DFT results

When hexagonal Hf₄In₂AlN₂ (P6₃/mmc, hexagonal) is calculated with r2SCAN+rVV10, the net spin moment is 0.00 μB/atom. We ran HSE06 on rhombohedral SrCu₆HgIn₆O₁₄ (R3̄, rhombohedral) and found that its net spin moment is 0.00 μB/atom. When monoclinic Li₄CaLa₂Al₂N₆ (C2/m, monoclinic) is calculated with HSE06, the net spin moment is 0.00 μB/atom. When cubic NaSr₃GeSe₃ (I4̄3m, cubic) is calculated with r2SCAN, the net spin moment is 0.00 μB/atom. We ran r2SCAN on HfPt6Ag (P4/mmm) and found that its net spin moment is 0.00 μB/atom. When K3Fe2Co10As36 (P1) is calculated with r2SCAN (remark: the magnetic order is undecided), the net spin moment is 0.01 μB/atom. When orthorhombic K₂Ag₃Au₇ (Imm2, orthorhombic) is calculated with r2SCAN, the net spin moment is 0.00 μB/atom. When triclinic TlBe₃₁AsTe₃₁ (P1, triclinic) is calculated with r2SCAN, the net spin moment is 0.00 μB/atom. We ran r2SCAN on orthorhombic InTaSe₃ (Pnma, orthorhombic) and found that its net spin moment is 0.00 μB/atom. We ran r2SCAN on tetragonal NaPt₄Si₃ (P4/mmm, tetragonal) and found that its net spin moment is 0.00 μB/atom. When orthorhombic Mg₈WO₄(SO₄)₇ (Cmm2, orthorhombic) is calculated with r2SCAN0, the net spin moment is 0.00 μB/atom. When monoclinic Al₄SbSiTe₃ (C2/m, monoclinic) is calculated with r2SCAN+D4, the net spin moment is 0.00 μB/atom.